We ran rev-vdW-DF2 on Si3H8 adsorbed on Si-terminated IrSi(011) (axes b < a < c) with 8.9 Cl per nm² adsorbed beforehand (simulation cell of 1.57 nm² in the surface plane) and found that its net Bader charge on the adsorbate is 0.03 e, its work function change on adsorption is 0.00 eV and its highest harmonic wavenumber of the adsorbate is 2165 cm-1.

When SiFI adsorbed on Si-terminated HfSi(210) (axes b < c < a) is calculated with rev-vdW-DF2, the net Bader charge on the adsorbate is -0.48 e, the work function change on adsorption (one adsorbate per 1.07 nm²) is 0.31 eV and the highest harmonic wavenumber of the adsorbate is 788 cm-1.